Simulation summary

At the DFT (r2SCAN) level, V(B)[0] in orthorhombic B2 K1 O6 Ta1 in Pmn2₁, orthorhombic (periodic cell with 40 atoms) shows an average outward movement of the atoms coordinating the defect site of -0.142 Å and a largest atomic shift in the host crystal of 1.062 Å. At the hybrid DFT (HSE06) level, tetragonal Ag1 In1 Sn2 in P4/mmm, tetragonal shows a near-Fermi-level density of states (DOS, window half-width ≈ 0.2 eV) of 0.374 states/eV per atom and a ⟨vF⟩ of 10.87 10⁵ m/s. At the AM05 level, Hf(Nb) in cubic Co4 Nb1 Ni1 in F4̄3m, cubic (on 1 of 4 sublattice sites) (remark: doubtful) shows a M_tot per cell of 19 μ_B. At the rVV10 level, an ultrathin sheet of rhombohedral Cl1 Sb1 Se1 in R3̄m, rhombohedral (1 ML) shows an orientationally averaged effective hole mass (harmonic average) of 1.004 m0. At the r2SCAN+D3(BJ) level, Cl(S) in rhombohedral Ga2 S1 Se1 in R3̄m, rhombohedral (on 1 of 8 sublattice sites) (remark: doubtful: the moment doesn't fit the electron count, so bands are partly filled on this k-mesh) shows a M_tot per cell of 0.778 μ_B and a maximum local spin moment of 0.050 μ_B. According to HISS, the (110) surface of Ti2RuNiSb2 in I-42d (6.3 Å film) has an IP of 4.51 eV. According to DFT (PBEsol), a (100)-cut slab of Al3 Mn1 (≈9 Å thick, Al → Zn substitution at the outermost Al sites) has a calculated Eg of 0.00 eV. At the DFT (r2SCAN) level, monoclinic B1 Ba2 Ge2 Ir2 in C2/m, monoclinic shows a minimum interatomic distance of 1.942 Å. At the DFT (PBEsol) level, tetragonal Cd1 Ge1 In2 N4 in I4̄2m, tetragonal shows a volume of 14.3 A^3/atom. At the DFT (PBEsol) level, a (100) film of Y2Zn2Al (about 10 Å thick (on the ordered crystal's own axes), with Sc for the outermost Y) shows a vacuum work function of 3.32 eV. According to r2SCAN+SOC, V(Ta)[0] in rhombohedral C3 Nb1 Ta1 Ti2 in R3m, rhombohedral (pure-element reservoirs, 28-atom supercell) (remark: doubtful: it includes the strain energy of another functional's geometry) has a formation energy E_f of 5.90 eV. At the DFT (LDA) level, hexagonal niobium diboride in P6₃/mmc, hexagonal (remark: doubtful: it includes the strain energy of another functional's geometry) shows a ΔEf of -0.68 eV per atom. In the lab, NbB2 (P6/mmm) shows a formation enthalpy of -0.853 eV/atom (298 K).